Calculated properties

formula & symmetry & case & method & remark & result \\
\hline
Cu2SrBaS2F2 & P4mm, tetragonal & +1.2% [110]/[001] shear strain & DFT-LDA & - & calculated minimum direct band gap 1.469 eV \\
Ta2AlLaO8 & P2/m, monoclinic & - & DFT-LDA & doubtful: it includes the strain energy of another functional's geometry & ΔH_f -3.24 eV atom⁻¹ \\